First-principles data

At the PBE0-D3(BJ)/SMD//B3LYP-D4 with no outer waters and a literature proton hydration energy level, the aqueous equilibrium [CrCl2(H2O)4]⁺ ⇌ [CrCl2(OH)(H2O)3] + H⁺ (remark: the same calculation in ωB97M-V/SMD missed its lab check; the method's mean absolute error on like measurements is 4.1 log units) shows a pKa at 25 °C of 3.9. According to PBE0-D3(BJ)/SMD//B3LYP-D4 with 12 explicit outer waters, [Cu(C$_{2}$H$_{6}$O$_{7}$P$_{2}$)(H$_{2}$O)$_{3}$](aq) + H$_{2}$O ⇌ [Cu(C$_{2}$H$_{5}$O$_{7}$P$_{2}$)(H$_{2}$O)$_{4}$]⁻(aq) + H⁺(aq) (ligand, in any protonation state: 1-hydroxyethane-1,1-diphosphonate) (remark: the same calculation in ωB97M-V/SMD missed its lab check; the method's mean absolute error on like measurements is 2.2 log units) has a pKa at 25 °C of 5.6. At the ωB97M-V/SMD//B3LYP-D4 with 12 explicit outer waters level, Co(C$_{6}$H$_{4}$O$_{2}$)(H$_{2}$O)$_{4}$(aq) = Co(C$_{6}$H$_{4}$O$_{2}$)(OH)(H$_{2}$O)⁻ + 2 H$_{2}$O + H⁺ (ligand, in any protonation state: catecholate) (remark: this method missed its lab check; the method's mean absolute error on like measurements is 1.6 log units) shows a pKa at 25 °C of 16.1 and a standard Gibbs energy of reaction at 25 °C of 92.1 kJ/mol. According to PBE0-D3(BJ)/SMD//B3LYP-D4 with no outer waters and a literature proton hydration energy, H⁺ release on reaction of aqueous [Al(C$_{10}$H$_{12}$N$_{2}$O$_{8}$)]⁻ with H$_{2}$O to form [Al(C$_{10}$H$_{12}$N$_{2}$O$_{8}$)(OH)]²⁻ (ligand, in any protonation state: ethylenediaminetetraacetate) (remark: the same calculation in ωB97M-V/SMD missed its lab check; the method's mean absolute error on like measurements is 4.1 log units) has a pKa at 25 °C of 14.5. At the ωB97M-V/SMD//B3LYP-D4 with 12 explicit outer waters level, the dissociation of [Ni(C$_{2}$H$_{7}$O$_{7}$P$_{2}$)(H$_{2}$O)$_{5}$]⁺ into [Ni(C$_{2}$H$_{6}$O$_{7}$P$_{2}$)(H$_{2}$O)$_{4}$], H$_{2}$O and H⁺ in water (ligand, in any protonation state: 1-hydroxyethane-1,1-diphosphonate) (remark: this method missed its lab check; the method's mean absolute error on like measurements is 1.6 log units) shows a pKa at 25 °C of -1.3 and a standard Gibbs energy of reaction at 25 °C of -7.2 kJ/mol. At the ωB97M-V/SMD//B3LYP-D4 with 12 explicit outer waters level, the reaction [Pb(NH$_{2}$OH)(H$_{2}$O)$_{5}$]²⁺ ⇌ [Pb(NH$_{2}$OH)(OH)(H$_{2}$O)$_{2}$]⁺ + 2 H$_{2}$O + H⁺ in aqueous solution (ligand, in any protonation state: hydroxylamine) (remark: this method missed its lab check; the method's mean absolute error on like measurements is 1.6 log units) shows a pKa at 25 °C of 8.4 and a standard Gibbs energy of reaction at 25 °C of 48.1 kJ/mol. At the r2SCAN-D4/SMD//B3LYP-D4 with 12 explicit outer waters level, the aqueous equilibrium [Ru(OH)4(H2O)2] ⇌ [Ru(OH)5(H2O)]⁻ + H⁺ (remark: the same calculation in ωB97M-V/SMD missed its lab check; the method's mean absolute error on like measurements is 2.6 log units) shows a pKa at 25 °C of 6.2. At the ωB97M-V/C-PCM//B3LYP-D4 with no outer waters and a literature proton hydration energy level, the ionization of the monoanion [Cu(C$_{2}$O$_{4}$)(H$_{2}$O)]⁻ to the dianion [Cu(C$_{2}$O$_{4}$)(OH)]²⁻ and H⁺ in aqueous media (ligand, in any protonation state: oxalate) (remark: the same calculation in ωB97M-V/SMD missed its lab check) shows a pKa at 25 °C of 12.2. At the ωB97M-V/C-PCM//B3LYP-D4 with no outer waters and a literature proton hydration energy level, the aqueous deprotonation step [WO(OH)4(H2O)]⁻ → [WO(OH)5]²⁻ + H⁺ (remark: the same calculation in ωB97M-V/SMD missed its lab check) shows a pKa at 25 °C of 19.3. At the PBE0-D3(BJ)/SMD//B3LYP-D4 with 12 explicit outer waters level, the dissociation of [VO$_{2}$(C$_{2}$H$_{4}$O$_{2}$)(H$_{2}$O)$_{3}$]⁺ into [VO(C$_{2}$H$_{3}$O$_{2}$)(OH)$_{2}$(H$_{2}$O)], H$_{2}$O and H⁺ in water (ligand, in any protonation state: acetate) (remark: the same calculation in ωB97M-V/SMD missed its lab check; the method's mean absolute error on like measurements is 2.2 log units) shows a pKa at 25 °C of 1.0. According to ωB97M-V/C-PCM//B3LYP-D4 with no outer waters and a literature proton hydration energy, the aqueous equilibrium [Au(NH3)3(H2O)]³⁺ ⇌ [Au(NH3)3(OH)]²⁺ + H⁺ (remark: the same calculation in ωB97M-V/SMD missed its lab check) has a pKa at 25 °C of -18.0. At the PBE0-D3(BJ)/SMD//B3LYP-D4 with no outer waters and a literature proton hydration energy level, the aqueous equilibrium [MoF(H2O)5]²⁺ ⇌ [MoF(OH)(H2O)4]⁺ + H⁺ (remark: the same calculation in ωB97M-V/SMD missed its lab check; the method's mean absolute error on like measurements is 4.1 log units) shows a pKa at 25 °C of 3.4.